Relaxed structures from a DFT study of AlI adsorbed on Al/Co-terminated CoAl(110) precovered with 5.5 P per nm²

They can include metastable forms and reference structures, such as a clean host or a free molecule. Learned potentials proposed many of the starting structures, and made any amorphous part.

A slab (Al33Co32IP5), relaxed in rev-vdW-DF2 with the first 32 atoms held:
71
Lattice="9.8332 0 0 -3.2777 9.2708 0 0 0 25" pbc="T T F"
Al 0 0 6
Co 2.458 0 6
Al 4.917 0 6
Co 7.375 0 6
Co -0.819 2.318 6
Al 1.639 2.318 6
Co 4.097 2.318 6
Al 6.555 2.318 6
Al -1.639 4.635 6
Co 0.819 4.635 6
Al 3.278 4.635 6
Co 5.736 4.635 6
Co -2.458 6.953 6
Al 0 6.953 6
Co 2.458 6.953 6
Al 4.917 6.953 6
Co 0.819 1.159 8.007
Al 3.278 1.159 8.007
Co 5.736 1.159 8.007
Al 8.194 1.159 8.007
Al 0 3.477 8.007
Co 2.458 3.477 8.007
Al 4.917 3.477 8.007
Co 7.375 3.477 8.007
Co -0.819 5.794 8.007
Al 1.639 5.794 8.007
Co 4.097 5.794 8.007
Al 6.555 5.794 8.007
Al -1.639 8.112 8.007
Co 0.819 8.112 8.007
Al 3.278 8.112 8.007
Co 5.736 8.112 8.007
Co 2.464 0 10.02
Co 7.363 0.009 10.041
Al 9.824 0.006 9.989
Al 1.639 2.318 9.999
Co 4.11 2.31 10.041
Al 6.555 2.317 10.002
Co 9.001 2.325 10.042
Al -1.635 4.64 9.996
Co 0.814 4.636 10.021
Al 3.287 4.629 9.99
Co 5.748 4.625 10.042
Co -2.457 6.948 10.02
Al 0 6.953 9.994
Co 2.456 6.958 10.02
Al 4.916 6.953 9.999
Al 1.635 9.266 9.996
Co 0.832 1.202 11.992
Co 2.445 3.434 11.993
Al 1.706 5.747 12.03
Co -0.802 5.821 12.033
Co 4.133 5.821 11.994
Co 0.801 8.088 12.031
Co 5.7 8.085 11.992
Al -1.706 8.159 12.028
Al 3.278 1.139 12.122
Al 8.247 1.122 12.137
Co 5.735 1.158 12.063
Al -0.001 3.497 12.122
Al 4.865 3.513 12.137
Co 7.374 3.476 12.063
Al 6.575 5.8 12.122
Al 3.258 8.105 12.122
P 1.638 2.317 13.69
P 4.918 6.954 13.69
P 6.567 2.309 13.751
P -1.618 4.674 13.771
P 1.609 9.237 13.772
Al 0.003 6.958 13.924
I -0.013 6.96 16.394

A slab (Al33Co32IP5), relaxed in rev-vdW-DF2 with the first 32 atoms held:
71
Lattice="9.8332 0 0 -3.2777 9.2708 0 0 0 25" pbc="T T F"
Al 0 0 6
Co 2.458 0 6
Al 4.917 0 6
Co 7.375 0 6
Co -0.819 2.318 6
Al 1.639 2.318 6
Co 4.097 2.318 6
Al 6.555 2.318 6
Al -1.639 4.635 6
Co 0.819 4.635 6
Al 3.278 4.635 6
Co 5.736 4.635 6
Co -2.458 6.953 6
Al 0 6.953 6
Co 2.458 6.953 6
Al 4.917 6.953 6
Co 0.819 1.159 8.007
Al 3.278 1.159 8.007
Co 5.736 1.159 8.007
Al 8.194 1.159 8.007
Al 0 3.477 8.007
Co 2.458 3.477 8.007
Al 4.917 3.477 8.007
Co 7.375 3.477 8.007
Co -0.819 5.794 8.007
Al 1.639 5.794 8.007
Co 4.097 5.794 8.007
Al 6.555 5.794 8.007
Al -1.639 8.112 8.007
Co 0.819 8.112 8.007
Al 3.278 8.112 8.007
Co 5.736 8.112 8.007
Co 2.455 0.002 10.027
Al 4.915 0.014 10.011
Co -0.813 2.326 10.003
Al 1.64 2.314 10.006
Co 4.097 2.318 10.04
Al 6.54 2.328 10.005
Co 0.814 4.639 10.021
Al 3.27 4.641 10.002
Co 5.735 4.635 10.04
Al 8.181 4.632 10.011
Al -0.001 6.954 9.988
Co 2.453 6.957 10.021
Al 4.92 6.954 10.006
Co 7.372 6.956 10.027
Al -3.266 9.262 10
Co 4.091 9.262 10.003
Al 8.191 1.161 11.901
Co 2.418 3.452 11.997
Co -0.844 5.779 11.98
Co 4.107 5.841 11.998
Co 0.825 8.14 11.981
Co 0.825 1.155 12.055
Al 3.265 1.163 12.143
Co 5.702 1.211 12.103
Al -0.022 3.489 12.089
Al 4.848 3.525 12.127
Co 7.314 3.489 12.103
Al 1.63 5.801 12.126
Al 6.547 5.805 12.143
Al -1.617 8.097 12.107
Al 3.259 8.128 12.088
Co 5.742 8.108 12.056
P 1.59 2.408 13.736
P -1.561 4.703 13.736
P 4.816 6.968 13.736
P 1.603 9.174 13.737
P 7.05 1.966 13.813
Al 9.411 0.299 13.989
I -3.187 9.209 16.392

A slab (Al33Co32IP5), relaxed in rev-vdW-DF2 with the first 32 atoms held:
71
Lattice="9.8332 0 0 -3.2777 9.2708 0 0 0 25" pbc="T T F"
Al 0 0 6
Co 2.458 0 6
Al 4.917 0 6
Co 7.375 0 6
Co -0.819 2.318 6
Al 1.639 2.318 6
Co 4.097 2.318 6
Al 6.555 2.318 6
Al -1.639 4.635 6
Co 0.819 4.635 6
Al 3.278 4.635 6
Co 5.736 4.635 6
Co -2.458 6.953 6
Al 0 6.953 6
Co 2.458 6.953 6
Al 4.917 6.953 6
Co 0.819 1.159 8.007
Al 3.278 1.159 8.007
Co 5.736 1.159 8.007
Al 8.194 1.159 8.007
Al 0 3.477 8.007
Co 2.458 3.477 8.007
Al 4.917 3.477 8.007
Co 7.375 3.477 8.007
Co -0.819 5.794 8.007
Al 1.639 5.794 8.007
Co 4.097 5.794 8.007
Al 6.555 5.794 8.007
Al -1.639 8.112 8.007
Co 0.819 8.112 8.007
Al 3.278 8.112 8.007
Co 5.736 8.112 8.007
Al 4.93 0.003 10.011
Co 7.375 0 10.04
Co -0.819 2.317 10.04
Al 1.638 2.321 10.006
Co 4.091 2.309 10.003
Al 6.571 2.307 10.005
Co 0.823 4.633 10.027
Al 3.266 4.644 10
Co 5.742 4.644 10.003
Al 8.196 4.622 10.011
Co -2.453 6.949 10.021
Al 0.001 6.952 9.988
Co 2.461 6.95 10.027
Al 4.913 6.953 10.006
Al -3.271 9.265 10.002
Co -0.814 9.267 10.021
Al 4.92 3.474 11.902
Co 0.86 1.184 11.997
Co -0.826 5.767 11.98
Co 0.843 8.127 11.981
Co 5.726 8.066 11.997
Al 3.299 1.147 12.088
Co 5.796 1.146 12.104
Al 8.263 1.111 12.127
Co 7.408 3.425 12.103
Al 0.013 3.473 12.143
Co 2.453 3.48 12.056
Al 1.617 5.81 12.107
Co 4.091 5.798 12.054
Al 6.573 5.779 12.089
Al -1.63 8.106 12.126
Al 3.286 8.101 12.144
P 1.687 2.228 13.735
P -1.602 4.731 13.737
P 5.018 6.937 13.736
P 1.561 9.204 13.736
P 6.063 2.669 13.814
Al 3.701 4.344 13.987
I 3.176 4.683 16.391
